Zr on W's site beside O on Se's site in free-standing monolayer 2H-WSe2 was studied in r2SCAN+rVV10 (remark: not checked against measurements), where its binding energy for neutral defects (positive if bound) equals 0.49 eV.
Within rev-vdW-DF2, W-site Zr paired with a neighbouring S vacancy in free-standing ML 2H-WS2 (remark: not checked against measurements) is found to have a binding energy for neutral defects (positive if bound) of 0.15 eV.